Computed values

[r²SCAN] BaIr2Al9 in P6/mmm, no spin: density = 5.45 g/cm^3, cohesion energy = 4.68 eV atom⁻¹, DOS at the Fermi level = 0.125 per eV per atom
[r²SCAN] SrCdB8O14 in Pm, #6: volume per atom = 8.2 A^3/atom
[HSE] Yb5PtSe4 in I4/m, #87: calculated Eg (direct) = 1.66 eV, calculated E_gap with SO coupling = 0.91 eV
[r²SCAN] SrY2Si3O10 in P-1, #2: density = 4.11 g/cm^3, formation energy ΔEcp relative to the most competing phases = -5 meV per atom, cohesion energy = 6.72 eV atom⁻¹
[r²SCAN] Ca2B2S5 in C2/c, (021) surface: E_surf = 0.48 J m-2
[r²SCAN+U] Pb2TiO4 in P42/mbc, #135: total magnetic moment per atom = 0.00 μ_B/atom
[r²SCAN+U+rVV10] nickel nitrate (Ni(NO3)2) in R-3, #148, (02-21) facet: ionisation energy = 7.92 eV
[r²SCAN+rVV10] Ba2Sr2ZrW3O6N6 in Cc: density = 7.59 g/cm^3, formation energy ΔEcp relative to the most competing phases = 77 meV per atom, cohesion energy = 6.36 eV atom⁻¹